We ran PBEsol on the P21/c phase of ZrO2 (on a (101) polar-phase template at +1% epitaxial strain, each phase in its own minimum-energy orientation) (remark: not checked against measurements) and found that its energy above the polar Pca2_1 film is 67.2 meV per formula unit. We ran PBEsol on polar orthorhombic (Pca21) HfO2 with Y on 6.25% of the cation sites and compensating vacancies on 1.56% of the O sites (clamped to the polar phase's (001) plane at +1% biaxial strain, in its own lowest orientation, one quasi-random Hf30Y2O63 cell) (remark: not checked against measurements) and found that its energy above the polar Pca2_1 film is -5.4 meV per formula unit. We ran HSE06 on r2SCAN+rVV10 geometries on antipolar orthorhombic (Pbca) Hf0.5Zr0.5O2 doped with 12.5 cat.% Gd, charge-compensated by oxygen vacancies on 3.12% of the O sites (polar-phase (111) in-plane lattice, ε∥ = -2%, this phase in its lowest-energy epitaxial orientation, single quasirandom Hf14Zr14Gd4O62 supercell) (remark: not checked against measurements) and found that its energy above the polar Pca2_1 film is 6.9 meV per formula unit. We ran HSE06 on r2SCAN+rVV10 geometries on polar orthorhombic (Pca21) ZrO2 with Ce on 12.5% of the cation sites (clamped to the polar phase's (111) plane at +2% biaxial strain, in its own lowest orientation, one quasi-random Zr28Ce4O64 cell) (remark: not checked against measurements) and found that its energy above the polar Pca2_1 film is 0.0 meV per formula unit. When Pca2₁ Hf0.5Zr0.5O2 with 12.5% Sc on cation sites, compensated by vacancies on 3.12% of O sites (polar-phase (111) in-plane lattice, ε∥ = -2%, this phase in its lowest-energy epitaxial orientation, single quasirandom Hf14Zr14Sc4O62 supercell) is calculated with LDA (remark: not checked against measurements; the polar phase is strongly distorted; the best-oriented polar phase is strongly distorted), the energy above the polar Pca2_1 film is -0.2 meV per formula unit. When antipolar Pbca-HfO2 with 6.25% of the host cations replaced by lanthanum and 6.25% by tantalum (polar-phase (001) in-plane lattice, ε∥ = -2%, this phase in its lowest-energy epitaxial orientation, single quasirandom Hf28La2Ta2O64 supercell) is calculated with HSE06 on r2SCAN+rVV10 geometries (remark: not checked against measurements), the energy above the polar Pca2_1 film is -50.7 meV per formula unit. When antipolar orthorhombic (Pbca) ZrO2 with Be on 3.12% of the cation sites and compensating vacancies on 1.56% of the O sites (clamped to the polar phase's (111) plane at -2% biaxial strain, in its own lowest orientation, one quasi-random Zr31BeO63 cell) is calculated with r2SCAN+rVV10 (remark: not checked against measurements), the energy above the polar Pca2_1 film is -26.8 meV per formula unit.